Simulation summary

CaTiO<sub>3</sub> (perovskite, 8 f.u. cell, 5 Zr in place of Ti), single quasi-random supercell, zero stress by GGA-PBEsol (remark: not checked against measurements) => energy of formation from the perovskites, 0.375 CaTiO<sub>3</sub> + 0.625 CaZrO<sub>3</sub> 64.4 meV per formula unit